We ran r²SCAN+rVV10 on polar orthorhombic (Pca21) HfO2 ((111) film at -2% biaxial strain, single domain, axis 1 the long one and 3 along the polarization as counted from fluorite) (remark: not checked against measurements) and found that its elastic stiffness C44 is 103 GPa, its elastic stiffness C55 is 111 GPa and its elastic stiffness C66 is 153 GPa.